Simulation summary

compound  space group  case  functional  remark  result
InAs  F-43m  strained along the (110) plane normal, no lateral cell relaxation  r2SCAN  -  lowest phonon frequency (over a small supercell's wavevectors without the translations, negative if imaginary, at 21% tensile strain) 0.65 THz
AlAs  F-43m  relaxed [111] tensile loading at a fixed hydrostatic pressure of 4 GPa, with the pressurized crystal as the stress and strain reference  r2SCAN  -  lowest phonon frequency (over a small supercell's wavevectors without the translations, negative if imaginary, at 17.5% tensile strain) 2.42 THz
NbC  Fm-3m  tensile loading in the [100] direction, uniaxial stress state  r2SCAN  past the first instability in r2SCAN  lowest phonon frequency (over a small supercell's wavevectors without the translations, negative if imaginary, at 7.5% tensile strain) -1.99 THz; lowest phonon frequency (over a small supercell's wavevectors without the translations, negative if imaginary, at 12.5% tensile strain) -3.66 THz
NbAl3  I4/mmm  D022 structure, in compression along [001], other stresses relaxed  r2SCAN  -  lowest phonon frequency (over a small supercell's wavevectors without the translations, negative if imaginary, at 14% compressive strain) 2.23 THz
BAs  F-43m  relaxed [111] tensile loading at a fixed hydrostatic pressure of 8 GPa, with the pressurized crystal as the stress and strain reference  r2SCAN  -  lowest phonon frequency (over a small supercell's wavevectors without the translations, negative if imaginary, at 15% tensile strain) 4.50 THz
NiSi2  Fm-3m  CaF2-type, under pure shear stress on (001) along [110]  r2SCAN  past the first instability in r2SCAN  lowest phonon frequency (over a small supercell's wavevectors without the translations, negative if imaginary, at 31.5% shear strain) 0.44 THz; lowest phonon frequency (over a small supercell's wavevectors without the translations, negative if imaginary, at 35% shear strain) -1.61 THz; lowest phonon frequency (over a small supercell's wavevectors without the translations, negative if imaginary, at 38.5% shear strain) -2.82 THz